DFT results

1. monoclinic CsPaGeO5 (#15): DFT (r2SCAN) average Bader charge of Cs 0.86 e, average Bader charge of Pa 3.03 e, average Bader charge of Ge 2.46 e, average Bader charge of O -1.27 e
2. tetragonal YAg2Zn2 (#139): DFT (r2SCAN) interband ε2 at 3 eV 4.7, interband ε2 at 5 eV 7.5
3. hexagonal La3PtIn3Ge2 (#189): DFT (r2SCAN) interband ε2 at 3 eV 18, interband ε2 at 5 eV 7.6
4. Na3TeCl7 (Cm): hybrid DFT (HSE06) computed VBM–CBM gap 3.68 eV
5. BaSrCa4 (F-43m): DFT (r2SCAN) site-projected magnetic moment of Ba 0.09 Bohr magnetons, site-projected magnetic moment of Sr -0.09 Bohr magnetons
6. monoclinic TaW (#12): DFT (r2SCAN) formation energy from the elements -0.07 eV atom⁻¹
7. orthorhombic C3H7CdCl2NO2 (#33): hybrid DFT (HSE06) computed smallest valence-to-conduction band separation at the same k-point 5.80 eV, computed Eg^SOC 5.80 eV
8. monoclinic LiScGeSe3 (#11): r2SCAN+rVV10 hole effective mass along [010] 0.75 m_0, c-axis hole mass mh,c 1.1 m_0, mh* normal to the bc plane 5.0 m_0